First-principles data

formula & symmetry & method & result \\
\hline
BiMg$_{2}$Pd$_{9}$ & P4/mmm & r2SCAN & DOS at E$_{F}$ with SOC 0.81 per eV per atom \\
NbTe$_{2}$ & P$\bar{6}$m2 & r2SCAN+rVV10 & DOS at E$_{F}$ with SOC 0.51 per eV per atom \\
AuCu$_{3}$Pt & C2/c & r2SCAN & DOS at E$_{F}$ with SOC 0.32 per eV per atom \\
PtU & Cmcm & r2SCAN & DOS at E$_{F}$ with SOC 1.38 per eV per atom \\
ordered Hf$_{0.5}$Zr$_{0.5}$Zn & Fm$\bar{3}$m & r2SCAN & DOS at E$_{F}$ with SOC 0.18 per eV per atom; E$_{coh}$ with spin-orbit coupling 3.92 eV atom⁻¹ \\
Cu$_{2}$PtZn & Pmmn & r2SCAN & DOS at E$_{F}$ with SOC 0.31 per eV per atom; E$_{coh}$ with spin-orbit coupling 3.87 eV atom⁻¹ \\
Ga$_{3}$PdPt$_{4}$Y$_{2}$ & P$\bar{4}$m2 & r2SCAN & DOS at E$_{F}$ with SOC 0.39 per eV per atom \\
B$_{2}$Pu & P6/mmm & r2SCAN & DOS at E$_{F}$ with SOC 0.78 per eV per atom \\
Y2IrZnC & P4/mmm & r2SCAN & DOS at E$_{F}$ with SOC 0.55 per eV per atom; E$_{coh}$ with spin-orbit coupling 5.32 eV atom⁻¹ \\
RbYAuTe3 & Cmcm & r2SCAN+rVV10 & DOS at E$_{F}$ with SOC 0.40 per eV per atom \\
Sn$_{7}$Zr$_{10}$ & P$\bar{3}$1m & r2SCAN & DOS at E$_{F}$ with SOC 0.55 per eV per atom \\
Ba2Ir3As4 & Fmmm & r2SCAN & DOS at E$_{F}$ with SOC 0.71 per eV per atom \\
Au$_{2}$PtZn & P4/mmm & r2SCAN & DOS at E$_{F}$ with SOC 0.17 per eV per atom \\
BLa$_{2}$Pt$_{6}$Sn & R$\bar{3}$m & r2SCAN & DOS at E$_{F}$ with SOC 0.49 per eV per atom \\
Hf3RhIrCuAl3 & P-6 & r2SCAN & DOS at E$_{F}$ with SOC 0.24 per eV per atom; E$_{coh}$ with spin-orbit coupling 5.73 eV atom⁻¹ \\
Au$_{2}$Sc$_{3}$ & P4/mbm & r2SCAN & DOS at E$_{F}$ with SOC 0.91 per eV per atom \\